| formula | space group | system | method | remark | result |
|---|---|---|---|---|---|
| Ba3Sr3Ca8 | P-1 | neutral Sr-on-Ca antisite (next to 4 Ba, 6 Ca and 2 Sr), 28-atom cell | r2SCAN | - | average DOS within approximately ±0.4 eV of the Fermi level 1.266 states/eV per atom |
| MnRuNiGa | #216 | neutral nickel on the gallium site (NiGa), 32-atom supercell | r2SCAN | - | average outward breathing displacement of the defect's nearest neighbours -0.022 Å; maximum atomic displacement in the host lattice 0.034 Å |
| ScRhPtIn | #119 | (100)-oriented surface, 10.7 Å thick | optB88-vdW | doubtful: it includes the strain energy of another functional's geometry | surface energy per unit area 1.56 J m⁻² |
| Ir7Cu | #225 | neutral copper vacancy (VCu), 32-atom supercell | r2SCAN | - | average DOS within approximately ±0.4 eV of the Fermi level 1.111 states/eV per atom |
| Hf3O | P6322 | - | HSE06 | - | calculated electronic band gap 0.00 eV |
| AuAsO3 | #12 | - | r2SCAN | - | volume per atom 12.8 Å3/atom |
| Hf6CN | #149 | - | WC | - | average DOS within approximately ±0.4 eV of the Fermi level 0.704 states/eV per atom |
| Ti5Pt4NiGe5 | #8 | neutral titanium vacancy (VTi) (site 3 of 5), 45-atom supercell | r2SCAN | - | calculated largest gap near EF 0.282 eV; calculated highest occupied to lowest unoccupied eigenvalue gap 0.000 eV |
| LaCu4AsP2 | #129 | neutral phosphorus on the copper site (PCu), 32-atom supercell, referenced to the pure elements | PET-MAD-S 1.6 (machine-learned potential) | - | defect formation enthalpy ΔHf 1.73 eV |
| Ba4Mg2RhCu | P-6m2 | Ag substituting for Cu, 1 in 4 | r2SCAN | - | substitution energy -0.53 eV |
| YIn7P8 | #69 | near pair | MS0 | - | average DOS within approximately ±0.4 eV of the Fermi level 0.395 states/eV per atom |
| Mg3La3IrPd2 | #189 | (10-10)-oriented surface, 19.4 Å thick | PET-OMat-S (machine-learned potential) | - | surface energy per unit area 0.81 J m⁻² |